First-principles data

With PET-MAD-S 1.6 (machine-learned potential), we obtain for Ta2O5 (tantalum oxide) (Pmm2) (+2% biaxial (001) strain at constant perpendicular cell length) an energy relative to the unstrained structure of 13.40 meV per atom and a direction-averaged in-plane stress σip (positive for tension) of 8.713 GPa.

With PET-OMat-S (machine-learned potential), we obtain for MgLa2WO6 (magnesium lanthanum tungsten oxide) (R-3) (+3.6% biaxial (11-20) strain at constant perpendicular cell length) an energy relative to the unstrained structure of 20.31 meV per atom and a direction-averaged in-plane stress σip (positive for tension) of 6.937 GPa.

Calculations on BaSrTiSnO6 (F-43m) (-3% biaxial strain parallel to (001)) with DFT-LDA yield an energy relative to the unstrained structure of 29.40 meV per atom and a direction-averaged in-plane stress σip (positive for tension) of -13.34 GPa.

With PET-OMat-S (machine-learned potential), we obtain for Y2Sc2Al3N7 (yttrium scandium aluminum nitride) (R-3m) (+3.6% biaxial strain parallel to (0001)) an energy relative to the unstrained structure of 37.33 meV per atom and a direction-averaged in-plane stress σip (positive for tension) of 14.21 GPa.